| compound | symmetry | case | method | QTAIM atomic charge q(B) [e] | V_Bader(B) [Å3] |
|---|---|---|---|---|---|
| Pd2Si | P-62m | boron interstitial defect, alternative low site, B in a 6 Pd + 2 Si environment, host Si displaced, 1.06 Å from the nearest perfect-lattice Si site | r2SCAN | 0.04 | 7.9 |